Simulation summary

Crystal	Symmetry	Method	Remark	Result
Ag7Zn2Al2	Imm2	DFT (r2SCAN)	-	minimum Ag–Al interatomic distance 2.63 Å; minimum Ag–Zn interatomic distance 2.64 Å
FrOsF6	R-3m	hybrid DFT (HSE06)	-	calculated smallest valence-to-conduction band separation at the same k-point 3.83 eV
C18H16N6	P21/c	r²SCAN+rVV10 shifted to the HSE06 gap	-	absorption threshold for vertical transitions at α = 1 μm⁻¹ 4.15 eV; calculated absorption threshold measured from the band-gap energy 0.10 eV; absorption threshold for vertical transitions at α = 10 μm⁻¹ 4.16 eV; coefficient of direct absorption for 589 nm light 0.00 per μm; ideal solar cell efficiency for a 0.5 μm thick absorber with direct absorption only 0.0 %
Ba8AgBi5	I-4	r²SCAN+rVV10	-	energy separation between the two highest valence bands 0.00 eV
LaCu2Au10	Fmmm	DFT (r2SCAN)	-	electronic density of states N(E_F) with SO coupling 0.33 per eV per atom
Ca3Pd6Ga2	Im-3m	DFT (r2SCAN)	-	lightness (L*) 77; a* coordinate in CIELAB color space 2; yellowness (b*) 10; chroma C* 10
NbMnNi2	P4/mmm	DFT (r2SCAN)	-	reflectivity at 450 nm 59 %; reflectivity at 550 nm 61 %; reflectivity at 633 nm 60 %; reflectivity at 650 nm 59 %
BaVO2(SeO3)F	Pbca	DFT (r2SCAN)	-	modulus of rigidity (G) 24.0 GPa; modulus of elasticity in tension 60.9 GPa; negative ratio of transverse to axial strain 0.27; theoretical density 4.36 g cm⁻³; inverse volume compressibility 43.3 GPa; universal anisotropy index A^U 0.25
La2RuCu3	Cm	DFT (r2SCAN)	-	unscreened plasma energy of the conduction electrons 2.57 eV; minimum Drude plasma frequency over polarization directions 2.08 eV; lowest-energy plasmon 12.06 eV; Q_LSP (−ε′/ε″) at 633 nm 0.13; solar absorptance at zero transmittance 39 %; daylight transmission at 10 nm thickness 20 %
CuSc2NpO8	C2/m	r²SCAN shifted to the HSE06 gap	Its Cu is formally divalent, but has no moment here. Opposed spins weren't tried, and may lie lower and have a far wider gap, so this state and its values may be false	calculated absorption threshold measured from the band-gap energy 0.83 eV; absorption threshold for vertical transitions at α = 10 μm⁻¹ 2.95 eV; coefficient of direct absorption for 589 nm light 0.021 per μm; ideal solar cell efficiency for a 0.5 μm thick absorber with direct absorption only 11.0 %
Hf3Ti2Pt3	P63/mcm	DFT (r2SCAN)	-	calculated SOC-corrected band gap 0.00 eV
Tl2MnCrBr6	I4/m	hybrid DFT (HSE06)	-	calculated smallest valence-to-conduction band separation at the same k-point 2.78 eV; calculated SOC-corrected band gap 2.71 eV
Bi3SbTe2	C2/c	r²SCAN+rVV10	-	average QTAIM atomic volume of Bi 30.3 Å^3; average QTAIM atomic volume of Sb 32.8 Å^3; average QTAIM atomic volume of Te 35.9 Å^3
La4Sb3Te	I4/mmm	r²SCAN+rVV10	-	occupied Sb 5p band center relative to the Fermi level -2.26 eV; 5s orbital population per Te atom (occupied states) 1.6; occupied Te 5s band center relative to the Fermi level -11.98 eV; 5p orbital population per Te atom (occupied states) 4.4; occupied Te 5p band center relative to the Fermi level -3.74 eV
Ba3HfSn2O9	P-3m1	DFT (r2SCAN)	-	density-of-states mass of conduction electrons 0.32 m_e; conduction-band effective DOS at room temperature 4.6e+18 per cm³; energy separation to the next conduction band 2.04 eV; hole eff. mass 2.0 m_e; hole density-of-states effective mass 6.5 m_e; effective density of states in the valence band at room temperature 4.2e+20 per cm³
Li3Tm3ZrS8	R-3m	r²SCAN shifted to the HSE06 gap	-	RI (long-wavelength limit) 2.40; optical permittivity ε_opt 5.75; RI at 589 nm 2.56; birefringence Δn at long wavelengths 0.150; birefringence Δn at 589 nm 0.197; absorption threshold for vertical transitions at α = 1 μm⁻¹ 2.76 eV
LaBi4Fe5O15	P1	r²SCAN+U	-	calculated SOC-corrected band gap 2.40 eV
MgGe2O5	P-1	DFT (r2SCAN)	-	energy separation between the two highest valence bands 0.16 eV
La2Ag3In5	Cmc21	DFT (r2SCAN)	-	ρλ product along the least favorable axis 60.3 ×10⁻¹⁶ Ω m²
YTi2Ir3	P4/mmm	DFT (r2SCAN)	-	ρλ product along the least favorable axis 50.3 ×10⁻¹⁶ Ω m²
double perovskite Sr2NiUO6	-	r²SCAN+U	-	elastic stiffness constant C46 1.4 GPa
PrZn2Al2	I4/mmm	DFT (r2SCAN)	-	Pr 5d PDOS at E_F (states/eV/Pr atom) 0.67; Zn 3d PDOS at E_F (states/eV/Zn atom) 0.011; Al 3p PDOS at E_F (states/eV/Al atom) 0.19
Cu7Au	Fm-3m	DFT (r2SCAN)	-	elastic stiffness constant C11 199 GPa; elastic stiffness constant C12 142 GPa; elastic stiffness constant C44 82.0 GPa
Rb2SiH4	P21/m	DFT (r2SCAN)	-	r2SCAN E_g w/o SOC 3.18 eV